Q: What does PBEsol0 give for HfSe2 (Pca2_1)?
A: The volume is 22.2 Å³/atom.

Q: What does hybrid DFT (HSE06) give for K2RbCsOI2 (I4mm)?
A: The volume is 39.6 Å³/atom.